{"formula": "NiIn₂", "sg": "I4/mcm", "xc": "AM05", "volume [Å³/atom]": 17.9}